First-principles data

At the PET-MAD-S 1.6 (machine-learned potential) level, In2Mg6N [Fm-3m] shows a heat of formation of -0.35 eV atom⁻¹.
At the r²SCAN+SOC level, Sc5Sb3S [P63/mcm] shows a heat of formation of -1.30 eV atom⁻¹.
According to DFT (PBEsol), Ga2In2Ba [I4/mmm] has a heat of formation of -0.44 eV atom⁻¹.
At the PBEsol+D3(BJ) level, AlGaPSb [Pm] shows a heat of formation of -0.18 eV atom⁻¹.
According to DFT (PBEsol), Cr4TaSc [F-43m] has a heat of formation of -0.03 eV atom⁻¹.
At the r2SCAN meta-GGA level, Zr3CoGe2 [Pnma] shows a heat of formation of -0.74 eV atom⁻¹.
At the rVV10 level, PtPd2CoSe6 [R-3] (remark: doubtful: it includes the strain energy of another functional's geometry) shows a heat of formation of -0.17 eV atom⁻¹.
According to r2SCAN meta-GGA, Pd2Cr2C [R-3m] (remark: doubtful: a missing or small moment may come from starting with too little spin, or none) has a heat of formation of 0.02 eV atom⁻¹.
At the vdW-DF level, Mo2VNb3Si4 [Amm2] (remark: doubtful: it includes the strain energy of another functional's geometry) shows a heat of formation of -0.35 eV atom⁻¹.
According to rVV10, ordered In0.5Ga0.5S [P21/m] (remark: doubtful: it includes the strain energy of another functional's geometry) has a heat of formation of -0.56 eV atom⁻¹.
At the r2SCAN meta-GGA level, ZnCa2NSb [P21/m] shows a heat of formation of -0.94 eV atom⁻¹.
According to DFT (PBEsol), Ti4Ru2NiPtBi4 [I-4] has a heat of formation of -0.36 eV atom⁻¹.